First-principles data

crystal	symmetry	method	result
Hf2BeSi	P21/m	r²SCAN	density 10.10 g/cm³; energy above competing phases -7 meV/atom; cohesive energy 5.99 eV/atom; states at Fermi level 0.48 per eV per atom
Bi2HgSe2Cl4	C2/m	PBEsol	formation energy -0.75 eV/atom
K3Au3Sb2	R-3m	HSE06	calculated least direct gap 1.55 eV
Sr3Pb5TeBr14	Cm	HSE06 with spin-orbit coupling	share of the conduction edge's spins on one axis in HSE06 64 %; spin splitting at the conduction edge in HSE06 25 meV; band gap with spin-orbit coupling in HSE06 1.97 eV; share of the valence edge's spins on one axis in HSE06 95 %; spin splitting at the valence edge in HSE06 177 meV; Rashba coefficient of the conduction edge in HSE06 0.53 eV Å